* InAgSeS (No. 24): r²SCAN+rVV10 ∂Eg/∂p 27.2 meV/GPa, calculated band gap volume deformation potential -1.53 eV, calculated change in the smallest direct energy gap per unit volumetric strain -1.53 eV, bulk modulus 56.1 GPa
* BiLaCaBaO6 (No. 2): DFT-r2SCAN ∂Eg/∂p 42.8 meV/GPa, calculated band gap volume deformation potential -4.90 eV, calculated change in the smallest direct energy gap per unit volumetric strain -5.64 eV, bulk modulus 114 GPa
* reznitskyite (VMgCaO4F): DFT-r2SCAN ∂Eg/∂p 4.0 meV/GPa, calculated band gap volume deformation potential -0.34 eV, calculated change in the smallest direct energy gap per unit volumetric strain -0.84 eV, bulk modulus 85.5 GPa
* AuCs2IF8 (No. 71): DFT-r2SCAN ∂Eg/∂p -46.3 meV/GPa, calculated band gap volume deformation potential 0.94 eV, calculated change in the smallest direct energy gap per unit volumetric strain 0.81 eV, bulk modulus 20.2 GPa